| Crystal | Case | Method | Result |
|---|---|---|---|
| Al(CH3CH(CH2)CH3)2(acac) adsorbed on the Al/Sc-terminated Al3Sc(111) surface | acac: acetylacetonate | rev-vdW-DF2 | shortest bond from adsorbate C to surface Sc 2.65 Å; shortest bond from adsorbate H to surface Sc 2.19 Å; shortest bond from adsorbate C to surface Al 2.41 Å; shortest bond from adsorbate O to surface Al 1.92 Å; longest Al-C bond length within the adsorbate 1.99 Å; longest C-C bond length within the adsorbate 1.55 Å |
| HCN on the Sc/Si-terminated ScSi(010) surface (c < a < b setting) | - | rev-vdW-DF2 | shortest bond from adsorbate C to surface Sc 2.22 Å; shortest bond from adsorbate N to surface Sc 2.10 Å; C-H bond length within the adsorbate 1.11 Å; C-N bond length within the adsorbate 1.26 Å |